First-principles data

elpasolite Rb₂KGaF₆; r2SCAN meta-GGA; calculated band gap 7.11 eV
tetragonal Be1 Cu2 Si1 Te4 [I4̄]; DD-RSH-CAM with spin-orbit coupling; calculated band gap 1.26 eV
triclinic Ba2 La2 Mg1 O12 Zr3 [P1]; r2SCAN meta-GGA; calculated band gap 4.12 eV
orthorhombic K1 Li2 P1 [Pmmn]; HSE06 hybrid DFT; calculated band gap 1.75 eV